Computed values

Calculations on a neutral Ge vacancy defect (next to 1 Ge and 3 Si) in SiGe (#8) (36-atom cell) with PBE (remark: doubtful) yield a total spin magnetic moment of the cell of 0.250 μ_B and a largest on-site spin moment of 0.046 μ_B.
With BLYP, we obtain for C54 TiGe₂(100) surface (#70) (3.7 Å film) an electronic density of states near the Fermi level (within about 0.2 eV) of 0.655 states/eV per atom.
Calculations on Cr incorporated on the W sublattice (site 1 of 3) in W₂Se₃Te (#8) (1 in 8) with PBE (remark: doubtful: it includes the strain energy of another functional's geometry) yield a substitutional energy of 0.53 eV.
Calculations on VMoN₂ (#194) with r2SCAN yield an electronic density of states near the Fermi level (within about 0.4 eV) of 0.283 states/eV per atom.